DFT results

Within r²SCAN+rVV10, the reaction W-O + HF → W-F + H-O of one molecule with one W-O bond in a-WO3 (at one 1.69 Å bond picked as typical, with the attacked W bonded to 6 O, and the leaving O to 1 W, at the transition state) (remark: a learned potential made the glass; its cells are open ones, with large voids; the attacked bond doesn't fully break) is found to have an imaginary-mode wavenumber with the rest of the host held rigid of 928 1/cm, a distance between the attacked W and the leaving O of 1.80 angstrom, a W–F distance (attacked atom to the molecule's F) of 2.20 angstrom, a F(molecule)–H(transferred) distance of 1.16 angstrom and a separation between the departing oxygen and the hydrogen being transferred of 1.23 angstrom.
The reaction As-As + HF → As-F + H-As of one molecule with one As-As bond in a-As2Se3 (at one 2.51 Å bond picked as typical, with the attacked As bonded to 2 Se and 1 As, and the leaving As to 2 Se and 1 As at angles of 94° and 101° to the bond, at the transition state) was studied in r²SCAN+rVV10 (remark: a learned potential made the glass; the highest of 3 saddles; a higher saddle may lie on the way), where its imaginary-mode wavenumber with the rest of the host held rigid equals 112 1/cm, its separation between the attacked As and the departing As equals 2.59 angstrom, its As–F distance (attacked atom to the molecule's F) equals 2.28 angstrom, its F(molecule)–H(transferred) distance equals 2.43 angstrom and its separation between the departing arsenic and the hydrogen being transferred equals 1.51 angstrom.
Within r²SCAN+rVV10, the reaction Si-O + H2 → Si-H + H-O of one molecule with one Si-O bond in amorphous SiO2 of low density (at one 1.62 Å bond picked for a low transition state, with the attacked Si bonded to 4 O, and the leaving O to 2 Si at an angle of 129° to the bond, at the transition state) (remark: the glass is a bond-switching model) is found to have an imaginary-mode wavenumber with the rest of the host held rigid of 1162 1/cm, a distance between the attacked Si and the leaving O of 1.80 angstrom, a d(Si–H) between the attacked atom and the attacking atom from the molecule of 1.64 angstrom, a H(attacking)–H(transferred) distance of 1.17 angstrom and a separation between the departing oxygen and the hydrogen being transferred of 1.13 angstrom.
The reaction Ti-O + H2 → Ti-H + H-O of one molecule with one Ti-O bond in a-SrTiO3 (at one 1.79 Å bond picked for a low transition state, with the attacked Ti bonded to 5 O, and the leaving O to 1 Ti and 3 Sr at angles of 108°, 119° and 131° to the bond, at the transition state) was studied in r²SCAN+rVV10 (remark: a learned potential made the glass; other bonds change too; reducing the cations instead may be far more favourable; the attacked bond doesn't fully break), where its imaginary-mode wavenumber with the rest of the host held rigid equals 826 1/cm, its distance between the attacked Ti and the leaving O equals 2.07 angstrom, its d(Ti–H) between the attacked atom and the attacking atom from the molecule equals 2.02 angstrom, its H(attacking)–H(transferred) distance equals 0.96 angstrom and its separation between the departing oxygen and the hydrogen being transferred equals 1.31 angstrom.
The reaction Si-N + HBr → Si-Br + H-N of one molecule with one Si-N bond in a-Hf2Si2O5N2 (at one 1.75 Å bond picked for a low transition state and as typical, with the attacked Si bonded to 2 O and 2 N, and the leaving N to 3 Si at angles of 110° and 120° to the bond, at the transition state) was studied in r²SCAN+rVV10 (remark: a learned potential made the glass; other bonds change too; the attacked bond doesn't fully break; a higher saddle may lie on the way), where its imaginary-mode wavenumber with the rest of the host held rigid equals 727 1/cm, its distance between the attacked Si and the leaving N equals 1.79 angstrom, its Si–Br distance (attacked atom to the molecule's Br) equals 3.27 angstrom, its Br(molecule)–H(transferred) distance equals 1.65 angstrom and its separation between the departing nitrogen and the hydrogen being transferred equals 1.47 angstrom.
The reaction Mg-O + HF → Mg-F + H-O of one molecule with one Mg-O bond in amorphous MgAl2O4 (at one 2.01 Å bond picked for a low transition state, with the attacked Mg bonded to 5 O, and the leaving O to 2 Al and 1 Mg at angles of 98° and 151° to the bond, at the transition state) was studied in r²SCAN+rVV10 (remark: a learned potential made the glass; the attacked bond doesn't fully break), where its imaginary-mode wavenumber with the rest of the host held rigid equals 48 1/cm, its distance between the attacked Mg and the leaving O equals 2.10 angstrom, its Mg–F distance (attacked atom to the molecule's F) equals 2.86 angstrom, its F(molecule)–H(transferred) distance equals 1.02 angstrom and its separation between the departing oxygen and the hydrogen being transferred equals 1.39 angstrom.
The reaction P-O + HBr → P-Br + H-O of one molecule with one P-O bond in PSG with a cation fraction P/(P + Si) of 1/9 (model Si32P4O74) (at one 1.56 Å bond picked as typical, with the attacked P bonded to 4 O, and the leaving O to 1 P and 1 Si at an angle of 127° to the bond, at the transition state) was studied in r²SCAN+rVV10 (remark: the glass is a bond-switching model; other bonds change too; the highest of 2 saddles; a higher saddle may lie on the way), where its imaginary-mode wavenumber with the rest of the host held rigid equals 165 1/cm, its distance between the attacked P and the leaving O equals 2.21 angstrom, its P–Br distance (attacked atom to the molecule's Br) equals 2.21 angstrom, its Br(molecule)–H(transferred) distance equals 3.87 angstrom and its separation between the departing oxygen and the hydrogen being transferred equals 1.59 angstrom.
Within r²SCAN+rVV10, the reaction Si-Si + HCl → Si-Cl + H-Si of one molecule with one Si-Si bond in amorphous Si44O66 cell representing SiOₓ at x = 1.5 (at one 2.33 Å bond picked as typical, with the attacked Si bonded to 3 O and 1 Si, and the leaving Si to 1 O and 3 Si at angles of 104°, 108° and 114° to the bond, at the transition state) (remark: the glass is a bond-switching model; other bonds change too) is found to have an imaginary-mode wavenumber with the rest of the host held rigid of 600 1/cm, a separation between the attacked Si and the departing Si of 2.67 angstrom, a Si–Cl distance (attacked atom to the molecule's Cl) of 2.82 angstrom, a Cl(molecule)–H(transferred) distance of 1.80 angstrom and a separation between the departing silicon and the hydrogen being transferred of 1.69 angstrom.
Within r²SCAN+rVV10, the reaction Si-Si + H2 → Si-H + H-Si of one molecule with one Si-Si bond in silicon-rich a-SiN:H ([H] = 13 at.%, cell composition Si52N56H16) (at one 2.6 Å bond picked for a low transition state, with the attacked Si bonded to 2 N and 2 Si, and the leaving Si to 1 N and 3 Si at angles of 109°, 112° and 126° to the bond, at the transition state) (remark: the glass is a bond-switching model; other bonds change too) is found to have an imaginary-mode wavenumber with the rest of the host held rigid of 1147 1/cm, a separation between the attacked Si and the departing Si of 2.92 angstrom, a d(Si–H) between the attacked atom and the attacking atom from the molecule of 1.72 angstrom, a H(attacking)–H(transferred) distance of 1.04 angstrom and a separation between the departing silicon and the hydrogen being transferred of 1.94 angstrom.
The reaction Nb-O + CH3OH → Nb-OCH3 + H-O of one molecule with one Nb-O bond in a-Nb2O5 (at one 1.83 Å bond picked as typical, with the attacked Nb bonded to 5 O, and the leaving O to 2 Nb at an angle of 136° to the bond, at the transition state) was studied in r²SCAN+rVV10 (remark: a learned potential made the glass; other bonds change too; the attacked bond doesn't fully break; the search may have missed a lower form), where its imaginary-mode wavenumber with the rest of the host held rigid equals 1004 1/cm, its distance between the attacked Nb and the leaving O equals 1.93 angstrom, its Nb–O distance (attacked atom to the molecule's O) equals 2.67 angstrom, its O(molecule)–H(transferred) distance equals 1.22 angstrom and its separation between the departing oxygen and the hydrogen being transferred equals 1.24 angstrom.
The reaction B-N + CH3OH → B-OCH3 + H-N of one molecule with one B-N bond in non-crystalline SiBCN with 8 atom % H (represented by Si28B24N54C8H10) (at one 1.45 Å bond picked for a low transition state, with the attacked B bonded to 3 N, and the leaving N to 1 H and 2 B at angles of 104° and 118° to the bond, at the transition state) was studied in r²SCAN+rVV10 (remark: the glass is a bond-switching model; the attacked bond doesn't fully break), where its imaginary-mode wavenumber with the rest of the host held rigid equals 410 1/cm, its distance between the attacked B and the leaving N equals 1.50 angstrom, its B–O distance (attacked atom to the molecule's O) equals 1.61 angstrom, its O(molecule)–H(transferred) distance equals 1.15 angstrom and its separation between the departing nitrogen and the hydrogen being transferred equals 2.17 angstrom.
The reaction Si-O + CH3OH → Si-OCH3 + H-O of one molecule with one Si-O bond in amorphous Si2N2O (at one 1.64 Å bond picked as typical, with the attacked Si bonded to 1 O and 3 N, and the leaving O to 2 Si at an angle of 114° to the bond, at the transition state) was studied in r²SCAN+rVV10 (remark: a learned potential made the glass; the attacked bond doesn't fully break; a higher saddle may lie on the way), where its imaginary-mode wavenumber with the rest of the host held rigid equals 404 1/cm, its distance between the attacked Si and the leaving O equals 2.04 angstrom, its Si–O distance (attacked atom to the molecule's O) equals 1.80 angstrom, its O(molecule)–H(transferred) distance equals 1.37 angstrom and its separation between the departing oxygen and the hydrogen being transferred equals 1.06 angstrom.
Within r²SCAN+rVV10, the reaction Zr-O + H2 → Zr-H + H-O of one molecule with one Zr-O bond in a-Zr2Al2O7 (at one 2 Å bond picked for a low product, with the attacked Zr bonded to 6 O, and the leaving O to 3 Zr at angles of 103° and 126° to the bond, at the transition state) (remark: a learned potential made the glass; other bonds change too; the attacked bond doesn't fully break) is found to have an imaginary-mode wavenumber with the rest of the host held rigid of 930 1/cm, a distance between the attacked Zr and the leaving O of 2.12 angstrom, a d(Zr–H) between the attacked atom and the attacking atom from the molecule of 2.15 angstrom, a H(attacking)–H(transferred) distance of 1.02 angstrom and a separation between the departing oxygen and the hydrogen being transferred of 1.24 angstrom.
Within r²SCAN+rVV10, the reaction Si-O + CH3OH → Si-OCH3 + H-O of one molecule with one Si-O bond in porous organosilicate glass (SiCOH) with two methyl groups to three Si (modelled as Si27C18O45H54) (at one 1.62 Å bond picked as typical, with the attacked Si bonded to 3 O and 1 C, and the leaving O to 2 Si at an angle of 150° to the bond, at the transition state) (remark: the glass is a bond-switching model) is found to have an imaginary-mode wavenumber with the rest of the host held rigid of 551 1/cm, a distance between the attacked Si and the leaving O of 1.97 angstrom, a Si–O distance (attacked atom to the molecule's O) of 1.82 angstrom, an O(molecule)–H(transferred) distance of 1.12 angstrom and a separation between the departing oxygen and the hydrogen being transferred of 1.29 angstrom.
Within r²SCAN+rVV10, the reaction Si-N + HBr → Si-Br + H-N of one molecule with one Si-N bond in amorphous SiOCN with 11% H (modelled as Si40O40N18C10H14) (at one 1.74 Å bond picked as typical, with the attacked Si bonded to 3 O and 1 N, and the leaving N to 1 H and 2 Si at angles of 107° and 139° to the bond, at the transition state) (remark: the glass is a bond-switching model; the attacked bond doesn't fully break) is found to have an imaginary-mode wavenumber with the rest of the host held rigid of 874 1/cm, a distance between the attacked Si and the leaving N of 1.83 angstrom, a Si–Br distance (attacked atom to the molecule's Br) of 2.91 angstrom, a Br(molecule)–H(transferred) distance of 1.68 angstrom and a separation between the departing nitrogen and the hydrogen being transferred of 1.46 angstrom.
Within r²SCAN+rVV10, the reaction Si-CH3 + H2S → Si-SH + CH4 of one molecule with one Si-CH3 bond in hydrogenated amorphous silicon carbide (a-SiC:H, 42 at.% H, Si40C44H60 cell) (at one 1.85 Å bond picked for a low transition state, with the attacked Si bonded to 4 C, and the leaving C to 3 H and 1 Si at angles of 105°, 111° and 116° to the bond, at the transition state) (remark: the glass is a bond-switching model) is found to have an imaginary-mode wavenumber with the rest of the host held rigid of 217 1/cm, a distance between the attacked Si and the leaving C of 2.20 angstrom, a Si–S distance (attacked atom to the molecule's S) of 2.99 angstrom, a S(molecule)–H(transferred) distance of 2.15 angstrom and a separation between the departing carbon and the hydrogen being transferred of 1.20 angstrom.